Sn_Hf (next to 6 N) in Hf₄CN₃ [Pm3̄m] (1 out of 16) was studied in PET-MAD-S 1.6 (machine-learned potential), where its substitution energy equals 5.62 eV.
A neutral Se vacancy (site 2 of 3) in In4Se3S [P3m1] (32-atom cell, from the pure elements) was studied in PBE+D3(BJ) (remark: doubtful), where its defect formation energy equals 2.26 eV.
Within LAK, a sheet of Pb₃Bi₂Sb₄Te₁₂ is found to have an electron affinity of 4.04 eV.
Within PBEsol, a ScInO₃(0001) slab [R3̄] (d_slab = 14.2 Å) is found to have an electron affinity of 3.06 eV.
Within LDA, an ordered Ge₀.₅Si₀.₅O₂(110) slab [I4₁md] (d_slab = 6.5 Å) (remark: doubtful: it includes the strain energy of another functional's geometry) is found to have a surface energy of 1.45 J/m².
Within MACE-MPA-0+D3(BJ) (machine-learned potential), Vac_O⁰ (site 2 of 2) in Sr₂ZrTiO₆ [I4/m] (40-atom supercell, referenced to the pure elements) is found to have a defect formation energy of 5.60 eV.
a TiCuAl(112̄0) slab [P3m1] (d_slab = 4.2 Å) was studied in LDA, where its calculated band gap equals 0.00 eV.
Within PBE, a ScAlO₃(112̄0) slab [R3c] (d_slab = 5.1 Å) is found to have an electron affinity of 2.57 eV.
Within PBEsol, an ordered Ga₀.₈Al₀.₂P(112̄0) slab [R3m] (d_slab = 5.8 Å) is found to have a calculated band gap of 0.33 eV.
The (010) surface of RuWO5 [Amm2] (3.9 Å film) was studied in PBEsol (remark: doubtful), where its density of states within about 0.2 eV of the Fermi level equals 0.244 states/eV per atom.
A sheet of Si5C3 was studied in PBEsol, where its electron affinity equals 3.70 eV.
Within PBE, the (100) surface of PdNiGe [P4/nmm] (7.3 Å film) is found to have a mean distance to the nearest neighbour of 2.416 Å, a distance between the film's outermost nuclei of 5.566 Å and a shortest distance between two atoms of 2.361 Å.
Within PBE+D3(BJ), a wurtzite InAs(101̄0) slab (d_slab = 11.2 Å) is found to have an electron affinity of 4.23 eV. Experimentally, InAs (phase not stated) has an electron affinity of 4.9 eV (vacuum-cleaved surface).
ordered Hf₀.₈Zr₀.₂N [Immm] was studied in rev-vdW-DF2, where its volume equals 11.6 Å³ per atom.
a Si(001) slab [Ia3̄] (6.7 Å thick hydrogen-passivated film) was studied in r2SCAN, where its electron affinity equals 3.50 eV.
ordered CdTe₀.₅Se₀.₅ [P4̄m2] was studied in PET-MAD-S 1.6+D3(BJ) (machine-learned potential), where its elastic Debye temperature equals 162.8 K.
Within PET-MAD-S 1.6 (machine-learned potential), ordered InSe₀.₁₂₅S₀.₈₇₅ [Cm] is found to have a transverse speed of sound in a polycrystal of 2.007 km/s and an elastic Debye temperature of 226.2 K.
Within optB88-vdW, Ni2Pt2GeSi3 [Pm] (remark: doubtful: it includes the strain energy of another functional's geometry) is found to have an energy of mixing from Ni4GeSi3 and Pt4GeSi3 in the Pm structure of 6.870 meV/atom.
an InGaAlP₃(010) slab [Imm2] (d_slab = 7.9 Å) was studied in HSE06@PBE, where its electron affinity equals 3.89 eV.
Within LAK, TaW₃Ge₄Si₄ [Cm] is found to have a density of states within about 0.4 eV of the Fermi level of 0.209 states/eV per atom.
Within PBEsol, Vac_N⁰ in Ca₂NBr [R3̄m] (+2.25% biaxial epitaxial strain on (0001) (ordered-phase indexing), 28-atom simulation cell) is found to have a calculated widest gap near the Fermi level of 0.931 eV and a calculated gap between filled and empty levels of 0.000 eV.
Within HSE06@PBE, SnO₂ [Cmmm] (-2.4% biaxial strain in the (110) plane) is found to have a calculated widest gap near the Fermi level of 2.859 eV and a calculated gap between filled and empty levels of 2.859 eV. In experiments on SnO2 (P42/mnm), the band gap is 3.5 eV (n-type electrode).
Within MACE-MPA-0 (machine-learned potential), an IrNiSi₂(110) slab [Pmm2] (d_slab = 4.5 Å) is found to have a surface energy of 1.10 J/m².
LaScY₂O₆ [Cm] was studied in optB88-vdW (remark: doubtful: the cell and its end members may not have kept one structure), where its energy of mixing from LaYO3 and ScYO3 in the C2/m structure equals 30.60 meV/atom.